First-principles data

formula, symmetry, theory, result
CdAlGaSe₂Te₂, "C2, #5", DFT (PBEsol), cell volume per atom 28.5 Å^3/atom
RhIn2, I4/mcm, DFT (PBEsol), elastic modulus C44 48.45 GPa; unscreened plasma energy averaged over polarisation directions 6.625 eV; ωp (basal plane) 7.256 eV; c-axis unscreened plasma energy 5.135 eV; direction-averaged resistivity scaling figure of merit (ρ0λ) 9.391 10⁻¹⁶ Ω m²; basal-plane ρλ 7.954 10⁻¹⁶ Ω m²